{"formula": "Rb2S2", "sg": "P-62m", "xc": "DFT (r2SCAN)", "G-modulus [GPa]": 8, "tensile modulus [GPa]": 21}
{"formula": "monoclinic Lu₆Ge₄O₁₇", "sg": "P2/c, no. 13", "xc": "DFT (r2SCAN)", "G-modulus [GPa]": 51, "tensile modulus [GPa]": 134}
{"formula": "Cu2GeO3", "sg": "Cc", "xc": "DFT (r2SCAN)", "G-modulus [GPa]": 24, "tensile modulus [GPa]": 65}
{"formula": "orthorhombic TiVP", "sg": "Pnma, no. 62", "xc": "DFT (r2SCAN)", "G-modulus [GPa]": 126, "tensile modulus [GPa]": 311}
{"formula": "monoclinic Ca₂CdAs₂", "sg": "Cm, no. 8", "xc": "r2SCAN+rVV10", "G-modulus [GPa]": 34, "tensile modulus [GPa]": 85}
{"formula": "Cu3AsSe2S2", "sg": "C2", "xc": "DFT (r2SCAN)", "G-modulus [GPa]": 30, "tensile modulus [GPa]": 80}
{"formula": "hexagonal Ti₅Ga₃", "sg": "P6₃/mcm, no. 193", "case": "non-spin-polarized", "xc": "DFT (r2SCAN)", "G-modulus [GPa]": 74.3, "tensile modulus [GPa]": 186}
{"formula": "orthorhombic ZrFeCo", "sg": "Imma, no. 74", "xc": "DFT (r2SCAN)", "G-modulus [GPa]": 68, "tensile modulus [GPa]": 176}
{"formula": "cubic Cu₃Co₃Te₂O₁₂", "sg": "I2₁3, no. 199", "xc": "r2SCAN+U", "G-modulus [GPa]": 60, "tensile modulus [GPa]": 160}
{"formula": "monoclinic Na₄CuO₃", "sg": "Cc, no. 9", "xc": "r2SCAN+U+rVV10", "G-modulus [GPa]": 17, "tensile modulus [GPa]": 47}
{"formula": "rhombohedral MgNi₃H₆", "sg": "R-3m, no. 166", "xc": "DFT (r2SCAN)", "G-modulus [GPa]": 38, "tensile modulus [GPa]": 104}
{"formula": "α-AgGaO2", "sg": "R-3m", "xc": "DFT (r2SCAN)", "G-modulus [GPa]": 49, "tensile modulus [GPa]": 133}
{"formula": "Hf6Co23", "sg": "Fm-3m", "xc": "DFT (r2SCAN)", "G-modulus [GPa]": 93, "tensile modulus [GPa]": 238}
{"formula": "LiGeBO4", "sg": "I-4", "xc": "DFT (r2SCAN)", "G-modulus [GPa]": 63, "tensile modulus [GPa]": 156}
{"formula": "triclinic V₉O₁₇", "sg": "P-1, no. 2", "xc": "r2SCAN+U", "G-modulus [GPa]": 105, "tensile modulus [GPa]": 271}
{"formula": "cubic TiV₃", "sg": "Fm-3m, no. 225", "xc": "DFT (r2SCAN)", "G-modulus [GPa]": 51, "tensile modulus [GPa]": 131}
{"formula": "Mg2Al2Te2Se3", "sg": "P-3m1", "xc": "DFT (r2SCAN)", "G-modulus [GPa]": 15, "tensile modulus [GPa]": 38}
{"formula": "orthorhombic Ca₃SiBr₂", "sg": "Immm, no. 71", "xc": "DFT (r2SCAN)", "G-modulus [GPa]": 19, "tensile modulus [GPa]": 46}
{"formula": "monoclinic FeCoSi₂", "sg": "P2₁, no. 4", "xc": "DFT (r2SCAN)", "G-modulus [GPa]": 145, "tensile modulus [GPa]": 361}
{"formula": "monoclinic YMn₄B₄", "sg": "P2/c, no. 13", "xc": "DFT (r2SCAN)", "G-modulus [GPa]": 122, "tensile modulus [GPa]": 292}
{"formula": "tetragonal Hf₂ZrSi₂", "sg": "P4/mbm, no. 127", "xc": "DFT (r2SCAN)", "G-modulus [GPa]": 99, "tensile modulus [GPa]": 242}
{"formula": "hexagonal Sb₂Si₃O₉", "sg": "P6₃/m, no. 176", "xc": "r2SCAN+rVV10", "G-modulus [GPa]": 43, "tensile modulus [GPa]": 101}
{"formula": "monoclinic ZrTa₂C₂", "sg": "C2/c, no. 15", "xc": "DFT (r2SCAN)", "G-modulus [GPa]": 120, "tensile modulus [GPa]": 306}
{"formula": "triclinic Li₆Cu₉(PO₄)₈", "sg": "P-1, no. 2", "xc": "r2SCAN+U", "G-modulus [GPa]": 40, "tensile modulus [GPa]": 101}
{"formula": "Hf5Si3", "sg": "P63/mcm", "xc": "DFT (r2SCAN)", "G-modulus [GPa]": 95, "tensile modulus [GPa]": 235}
{"formula": "tetragonal ZnBe₃Te₄", "sg": "I-42m, no. 121", "xc": "DFT (r2SCAN)", "G-modulus [GPa]": 37, "tensile modulus [GPa]": 91}
{"formula": "HfZr3C2", "sg": "P-3m1", "xc": "DFT (r2SCAN)", "G-modulus [GPa]": 53.1, "tensile modulus [GPa]": 139}
{"formula": "wolframite-type MgWO4", "sg": "P2/c", "xc": "r2SCAN+rVV10", "G-modulus [GPa]": 71, "tensile modulus [GPa]": 184}
{"formula": "monoclinic Al₇BN₈", "sg": "Cm, no. 8", "xc": "DFT (r2SCAN)", "G-modulus [GPa]": 139, "tensile modulus [GPa]": 344}
{"formula": "cubic Mn₂RuAl", "sg": "F-43m, no. 216", "xc": "DFT (r2SCAN)", "G-modulus [GPa]": 79, "tensile modulus [GPa]": 200}
{"formula": "tetragonal Ti₄MnBi₂", "sg": "I4/mcm, no. 140", "xc": "DFT (r2SCAN)", "G-modulus [GPa]": 54, "tensile modulus [GPa]": 133}
{"formula": "orthorhombic Ti₂VPt₅", "sg": "Ibam, no. 72", "xc": "DFT (r2SCAN)", "G-modulus [GPa]": 86, "tensile modulus [GPa]": 230}